orthorhombic Ga2Ta4C in Pbam, (1 0 0) facet, thickness t = 7.2 Å; DFT (PBEsol); surface energy γ: 2.49 J/m²
monoclinic lithium platinate in C2/m; r2SCAN meta-GGA; electron band mass: 1.27 m_e
Co4SnSb12 in Im-3; PBEsol+DMFT; largest long-lived d-shell local moment in the paramagnetic state: 0.043 μB; largest instantaneous d-shell magnetic moment: 1.328 μB
orthorhombic Mo3Ti in Cmmm, neutral Mo monovacancy (next to 6 Mo and 2 Ti), 36-site supercell; r²SCAN+rVV10; electronic DOS in a window of about ±0.4 eV centered on the Fermi energy: 0.881 states/eV per atom
trigonal Pd2Co5Fe in P3m1, (11-20) facet, thickness t = 3.8 Å; DFT (PBEsol); surface energy γ: 2.41 J/m²
hexagonal HCoOCl in P63mc, (11-20) facet, thickness t = 4.9 Å; DFT (PBEsol); magnetic moment per atom: 0.75 Bohr magnetons per atom
trigonal Sn2Ti2SSe7 in P3m1; PBE0+SOC; computed widest band gap in the vicinity of the Fermi level: 1.069 eV; computed energy gap between occupied and unoccupied states: 1.069 eV
monoclinic Sc3AsSe2 in C2/m; r2SCAN meta-GGA; minimum distance between any two atoms: 2.667 Å